Within r2SCAN+rVV10 on r2SCAN geometries, an extra Ru atom in amorphous HfO2 (charge +1, Fermi level at mid-gap, mean over cells' lowest sites) (remark: not checked against measurements; a learned potential made the glass) is found to have a formation energy in the Ru-rich limit (bulk Ru reference) of 2.67 eV and an incorporation energy relative to an isolated Ru atom of -4.00 eV.
C trapped at a vacancy of Si in Ni2Si (Pnma) (C next to 6 Ni, including the vacancy's formation, C taken from CH4 with release of H2, removed Si referred to the pure element) was studied in RPBE on rescaled r2SCAN geometries (remark: not checked against measurements), where its E_sol (no ZPE) equals 4.77 eV and its energy of solution corrected for zero-point vibrations using r2SCAN frequencies equals 4.20 eV.
The V_Co–O complex in AlCo (#221) (O coordination: 1 Co + 4 Al, incl. E_f of the Co vacancy, μ_O from O2(g), μ_Co from elemental Co) was studied in DFT-r2SCAN (remark: not checked against measurements; run without spin, though r2SCAN would give the crystal moments), where its E_sol (no ZPE) equals -0.97 eV and its ZPE-corrected solution energy equals -0.94 eV.
an extra K atom in hydrogenated amorphous silicon carbide (SiC:H) with 42% H (charge +1, Fermi level at mid-gap, mean over cells' lowest sites) was studied in HSE06 on r2SCAN geometries (remark: not checked against measurements; the glass is a bond-switching model; the glass settled further in some cells), where its incorporation energy relative to an isolated K atom equals -1.12 eV.
interstitial Cd in a-SiN:H with 20 at.% H (charge state +2, E_F at midgap, averaged over the lowest-energy site of each cell) was studied in DD-PBE0 on r2SCAN geometries (remark: not checked against measurements; the glass is a bond-switching model), where its incorporation energy relative to an isolated Cd atom equals 1.41 eV.
Nickel in an interstitial position in B2Ti (#191) was studied in DFT-r2SCAN (remark: not checked against measurements; may not be converged with the cell's size), where its Ni defect formation energy (reference: elemental bulk Ni) equals 7.05 eV.
Within DD-PBE0 on r2SCAN geometries, an extra Ga atom in organosilicate glass (SiCOH) with CH2 as a quarter of its bridges (charge state +2, E_F at midgap, averaged over the lowest-energy site of each cell) (remark: not checked against measurements; the glass is a bond-switching model) is found to have an incorporation energy relative to an isolated Ga atom of 1.88 eV.
Within PBEsol on r2SCAN geometries, an interstitial Mo impurity in hydrogenated silicon carbonitride dielectric (amorphous SiCN:H, [H] = 39 at.%) (charge state +1, E_F at midgap, averaged over the lowest-energy site of each cell) (remark: not checked against measurements; the glass is a bond-switching model; the glass settled further in some cells; this method may prefer other sites) is found to have a formation energy in the Mo-rich limit (bulk Mo reference) of 3.59 eV and an incorporation energy relative to an isolated Mo atom of -3.53 eV.
Within DD-PBE0 on r2SCAN geometries, sodium interstitial in amorphous AlN (charge state +1, E_F at midgap, averaged over the lowest-energy site of each cell) (remark: not checked against measurements; a learned potential made the glass; the glass settled further in some cells) is found to have an incorporation energy relative to an isolated Na atom of -0.97 eV.
The V_N–F complex in NZr (#225) (N vacancy creation plus F insertion beside 6 Zr, chemical potentials set by F2 gas and pure nitrogen) was studied in DFT-r2SCAN (remark: not checked against measurements), where its E_sol (no ZPE) equals 0.28 eV and its ZPE-corrected solution energy equals 0.29 eV.
One N2 molecule in glassy SiO2 (lowest-energy site in one cell, centered 3.22 Å from the nearest atom of the pristine glass, shortest contact N–O 3.15 Å) was studied in r2SCAN on r2SCAN+rVV10 geometries (remark: not checked against measurements; a learned potential made the glass), where its gas insertion energy E_ins (w.r.t. the free gas, negative for binding) equals -0.10 eV.
A substitutional ruthenium impurity at the niobium site in NNb (#187) was studied in PBEsol on r2SCAN geometries (remark: not checked against measurements), where its defect formation energy of dissolved Ru, chemical potentials fixed by bulk Ru and bulk Nb equals 3.72 eV.
Within r2SCAN on r2SCAN+rVV10 geometries, one CO2 molecule in hydrogenated amorphous SiCN with 21 atomic percent hydrogen (simulated as Si46N32C26H28) (lowest-energy site in one cell, centered 2.44 Å from the nearest atom of the pristine glass, shortest contact C–H 2.52 Å) (remark: not checked against measurements; the glass is a bond-switching model; for the intact gas, which may also react with the glass) is found to have a gas insertion energy E_ins (w.r.t. the free gas, negative for binding) of -0.10 eV.
Within DFT-r2SCAN, the N–vacancy complex in Nb (#229) (N neighboring 6 Nb, incl. vacancy formation, μ_N from N2(g)) (remark: not checked against measurements) is found to have an E_sol (no ZPE) of -0.29 eV and a ZPE-corrected solution energy of -0.28 eV.
Within DFT-r2SCAN, Cl trapped at a vacancy of Al in IrAl (Pm-3m) (Cl next to 8 Ir and 6 Al, including the vacancy's formation, Cl taken from HCl with release of H2, removed Al referred to the pure element) (remark: not checked against measurements; the real crystal is probably full of vacancies, unlike this ideal one) is found to have an E_sol (no ZPE) of 6.90 eV and a ZPE-corrected solution energy of 6.89 eV.
The V_Rh–F complex in AlRh (#221) (Rh vacancy creation plus F insertion beside 2 Al, chemical potentials set by F2 gas and pure rhodium) was studied in r2SCAN+rVV10 on rescaled r2SCAN geometries (remark: not checked against measurements), where its E_sol (no ZPE) equals 0.03 eV and its energy of solution corrected for zero-point vibrations using r2SCAN frequencies equals 0.03 eV.